DFT results

Crystal & Space group & System & Functional & Result \\
\hline
α-antimony telluride & - & applied [11$\bar{2}$0]–[0001] shear of +3.6% & HSE06+D3(BJ) & theoretical minimum direct band gap 0.153 eV; E$_{strained}$ − E$_{unstrained}$ 5.138 meV per atom; stress in shear 1.353 GPa \\
Ta2NbRu6Pt3 & C2/m & at 6 GPa & HSEsol & theoretical E$_g$ 0.00 eV \\
InRhTe2 & R-3m & - & HSE12s & theoretical E$_g$ 0.00 eV \\
Te$_2$Se & #160 & - & r²SCAN+D3(BJ) & atomic volume 30.8 A^3/atom \\
RuSn$_2$ & #140 & ε$_{biax}$ = +1% in the (110) plane & PET-OMAD-S (machine-learned potential) & wavenumber of the lowest-lying optical phonon at the Brillouin zone centre (negative if imaginary) 76.00 cm^-1 \\
Ge$_3$Si$_2$C & #156 & ε$_{biax}$ = -1% in the (10$\bar{1}$0) plane & DFT (PBEsol) & N(E) within ~0.2 eV of E$_F$ 0.089 states/eV per atom; E$_{strained}$ − E$_{unstrained}$ 2.263 meV per atom; average in-plane stress (tensile positive) -2.048 GPa \\
ordered Rb$_{0.5}$K$_{0.5}$AuSe$_{0.5}$S$_{0.5}$ & #38 & ε$_{biax}$ = -0.5% in the (001) plane & r²SCAN+SOC & atomic volume 30.2 A^3/atom \\
ordered Cd$_{0.2}$Zn$_{0.8}$S$_{0.8}$Se$_{0.2}$ & #160 & - & TASK & hole conductivity effective mass (directional harmonic mean) 0.559 m0 \\